PtSc3O (No. 63) / r²SCAN / 3d-projected electron count per Sc site in the occupied bands 1.8 / Sc 3d-band center vs. E_F (occupied states) -2.21 eV / 5d-projected electron count per Pt site in the occupied bands 8.9 / Pt 5d-band center vs. E_F (occupied states) -3.91 eV / 2p-projected electron count per O site in the occupied bands 5.0 / O 2p-band center vs. E_F (occupied states) -6.21 eV
Ga4RhNiY2 (No. 38) / r²SCAN / 4d-projected electron count per Y site in the occupied bands 2.1 / Y 4d-band center vs. E_F (occupied states) -2.49 eV / 3d-projected electron count per Ni site in the occupied bands 8.8 / Ni 3d-band center vs. E_F (occupied states) -1.85 eV / 4d-projected electron count per Rh site in the occupied bands 8.4 / Rh 4d-band center vs. E_F (occupied states) -2.62 eV
AuCr(SO4)2 (C2/m) / r2SCAN+U / 5d-projected electron count per Au site in the occupied bands 9.6 / VBM-referenced center of mass of the occupied Au 5d partial DOS -0.93 eV / 3d-projected electron count per Cr site in the occupied bands 4.0 / VBM-referenced center of mass of the occupied Cr 3d partial DOS -3.29 eV / 3p-projected electron count per S site in the occupied bands 1.2 / VBM-referenced center of mass of the occupied S 3p partial DOS -7.79 eV
Fe5NbTi2B2 (No. 127) / r²SCAN / 3d-projected electron count per Ti site in the occupied bands 2.8 / Ti 3d-band center vs. E_F (occupied states) -1.94 eV / 4d-projected electron count per Nb site in the occupied bands 4.3 / Nb 4d-band center vs. E_F (occupied states) -2.82 eV / 3d-projected electron count per Fe site in the occupied bands 6.9 / Fe 3d-band center vs. E_F (occupied states) -1.78 eV
Ba5Ta2O10 (Cmc21) / r²SCAN / 5p-projected electron count per Ba site in the occupied bands 5.9 / VBM-referenced center of mass of the occupied Ba 5p partial DOS -11.08 eV / 5d-projected electron count per Ta site in the occupied bands 2.4 / VBM-referenced center of mass of the occupied Ta 5d partial DOS -3.67 eV / 2p-projected electron count per O site in the occupied bands 5.2 / VBM-referenced center of mass of the occupied O 2p partial DOS -2.10 eV
Sc2Zn3Ge3 (Pmmm) / r²SCAN / 4p-projected electron count per Ge site in the occupied bands 3.2 / Ge 4p-band center vs. E_F (occupied states) -3.61 eV
C16H15BrN2S2 (No. 2) / r2SCAN+rVV10 / 2p-projected electron count per C site in the occupied bands 2.8 / VBM-referenced center of mass of the occupied C 2p partial DOS -5.52 eV / 1s-projected electron count per H site in the occupied bands 0.7 / VBM-referenced center of mass of the occupied H 1s partial DOS -5.95 eV / 2p-projected electron count per N site in the occupied bands 3.3 / VBM-referenced center of mass of the occupied N 2p partial DOS -5.38 eV
Rh6CaSiSb3 (No. 187) / r²SCAN / 4d-projected electron count per Rh site in the occupied bands 8.5 / Rh 4d-band center vs. E_F (occupied states) -2.79 eV / 3p-projected electron count per Si site in the occupied bands 2.6 / Si 3p-band center vs. E_F (occupied states) -4.58 eV / 5s-projected electron count per Sb site in the occupied bands 1.5 / Sb 5s-band center vs. E_F (occupied states) -10.55 eV
NaLuRuH6 (F-43m) / r²SCAN / 1s-projected electron count per H site in the occupied bands 1.2 / VBM-referenced center of mass of the occupied H 1s partial DOS -2.85 eV
LaNi5B2 (Immm) / r²SCAN / 2p-projected electron count per B site in the occupied bands 2.7 / B 2p-band center vs. E_F (occupied states) -4.14 eV
Ga2TeSe2 (No. 9) / r2SCAN+rVV10 / 4s-projected electron count per Ga site in the occupied bands 1.1 / VBM-referenced center of mass of the occupied Ga 4s partial DOS -7.17 eV / 4p-projected electron count per Ga site in the occupied bands 1.8 / 5s-projected electron count per Te site in the occupied bands 1.7 / VBM-referenced center of mass of the occupied Te 5s partial DOS -10.92 eV / 5p-projected electron count per Te site in the occupied bands 4.2
ZnMg4Y5 (No. 123) / r²SCAN / 4d-projected electron count per Y site in the occupied bands 2.5 / Y 4d-band center vs. E_F (occupied states) -1.18 eV / 3d-projected electron count per Zn site in the occupied bands 9.9 / Zn 3d-band center vs. E_F (occupied states) -7.07 eV
C17H17NO4Zn (C2) / r2SCAN+rVV10 / 2p-projected electron count per N site in the occupied bands 3.8 / VBM-referenced center of mass of the occupied N 2p partial DOS -5.13 eV / 1s-projected electron count per H site in the occupied bands 0.7 / VBM-referenced center of mass of the occupied H 1s partial DOS -5.59 eV / 3d-projected electron count per Zn site in the occupied bands 10 / VBM-referenced center of mass of the occupied Zn 3d partial DOS -4.16 eV
RbCeMgTe3 (Cmcm) / r2SCAN+rVV10 / 4p-projected electron count per Rb site in the occupied bands 6.0 / VBM-referenced center of mass of the occupied Rb 4p partial DOS -11.56 eV / 5d-projected electron count per Ce site in the occupied bands 1.8 / 4f-projected electron count per Ce site in the occupied bands 1.3 / VBM-referenced center of mass of the occupied Ce 4f partial DOS -0.16 eV / 5s-projected electron count per Te site in the occupied bands 1.8
Zr3Ir2CuZn2Al (Amm2) / r²SCAN / 4d-projected electron count per Zr site in the occupied bands 3.2 / Zr 4d-band center vs. E_F (occupied states) -2.56 eV / 5d-projected electron count per Ir site in the occupied bands 8.0 / Ir 5d-band center vs. E_F (occupied states) -3.17 eV / 3d-projected electron count per Cu site in the occupied bands 9.7 / Cu 3d-band center vs. E_F (occupied states) -3.51 eV
MnIrPt14 (Amm2) / r²SCAN / 3d-projected electron count per Mn site in the occupied bands 5.5 / Mn 3d-band center vs. E_F (occupied states) -2.88 eV / 5d-projected electron count per Ir site in the occupied bands 7.9 / Ir 5d-band center vs. E_F (occupied states) -3.22 eV / 5d-projected electron count per Pt site in the occupied bands 8.9 / Pt 5d-band center vs. E_F (occupied states) -3.47 eV
ScPt6Al (P4/mmm) / r²SCAN / 3d-projected electron count per Sc site in the occupied bands 1.9 / Sc 3d-band center vs. E_F (occupied states) -3.12 eV / 5d-projected electron count per Pt site in the occupied bands 9.0 / Pt 5d-band center vs. E_F (occupied states) -3.52 eV / 3p-projected electron count per Al site in the occupied bands 2.1 / Al 3p-band center vs. E_F (occupied states) -5.06 eV
RbCuPaTe4 (P21/m) / r2SCAN+rVV10 / 4p-projected electron count per Rb site in the occupied bands 6.0 / Rb 4p-band center vs. E_F (occupied states) -11.77 eV / 3d-projected electron count per Cu site in the occupied bands 9.7 / Cu 3d-band center vs. E_F (occupied states) -2.96 eV / 6d-projected electron count per Pa site in the occupied bands 2.9 / 5f-projected electron count per Pa site in the occupied bands 1.8
IrNi2YB (No. 123) / r²SCAN / 4d-projected electron count per Y site in the occupied bands 2.1 / Y 4d-band center vs. E_F (occupied states) -3.37 eV / 3d-projected electron count per Ni site in the occupied bands 8.8 / Ni 3d-band center vs. E_F (occupied states) -2.28 eV / 5d-projected electron count per Ir site in the occupied bands 8.0 / Ir 5d-band center vs. E_F (occupied states) -3.58 eV
Tb2O3 (No. 206) / r²SCAN / 5d-projected electron count per Tb site in the occupied bands 1.2 / VBM-referenced center of mass of the occupied Tb 5d partial DOS -1.92 eV / 2p-projected electron count per O site in the occupied bands 4.9 / VBM-referenced center of mass of the occupied O 2p partial DOS -1.33 eV
EuPtGe (P213) / r²SCAN / 4s-projected electron count per Ge site in the occupied bands 1.4 / Ge 4s-band center vs. E_F (occupied states) -9.09 eV / 4p-projected electron count per Ge site in the occupied bands 2.9 / Ge 4p-band center vs. E_F (occupied states) -3.22 eV
La2PdCu4Ge3 (P-4m2) / r²SCAN / 5d-projected electron count per La site in the occupied bands 2.2 / La 5d-band center vs. E_F (occupied states) -2.58 eV / 4f-projected electron count per La site in the occupied bands 0.2 / La 4f-band center vs. E_F (occupied states) -1.87 eV / 4d-projected electron count per Pd site in the occupied bands 9.4 / Pd 4d-band center vs. E_F (occupied states) -2.93 eV
In2RhSc3 (No. 65) / r²SCAN / 5p-projected electron count per In site in the occupied bands 2.5 / In 5p-band center vs. E_F (occupied states) -2.65 eV
K2Pd(NO3)4 (P21/c) / r²SCAN / 2p-projected electron count per O site in the occupied bands 4.5 / VBM-referenced center of mass of the occupied O 2p partial DOS -4.02 eV